{"formula": "CH3N(C)CH2CNCH2 adsorbed on the Ni(111) surface", "xc": "rev-vdW-DF2", "shortest bond from adsorbate C to surface Ni [Å]": 1.83, "shortest bond from adsorbate N to surface Ni [Å]": 1.89, "longest C-N bond length within the adsorbate [Å]": 1.47, "C-C bond length within the adsorbate [Å]": 1.52}